Calculated properties

Crystal, Symmetry, Functional, Remark, Formation energy from the elements [eV per atom]
TaTiVHfS8, "P2/m, #10", rev-vdW-DF2, -, -1.3
C6H12Bi2O8, "P-1, #2", LDA, doubtful: it includes the strain energy of another functional's geometry, -0.7
Hf6SnSi, "Pm-3, #200", PBEsol, -, -0.3
LaOs2Hg2C, P4/mmm, PET-OMAD-S (machine-learned potential), -, 0.1